DFT results

Compound & System & Theory & Remark & Activation energy [eV] & Reverse barrier [eV] \\
\hline
chlorine-covered silicon (001)-2×1 surface with its in-plane lattice parameter changed by +3.0% & reaction Ge (second layer) + Si (top layer) → Ge (top layer) + Si (second layer) (direct exchange between the top two layers; the two bonded atoms swap places directly, with no adatom or vacancy to help), 2.51 nm² simulation cell & rev-vdW-DF2//r²SCAN+rVV10 & not checked against measurements & 3.21 & 2.90 \\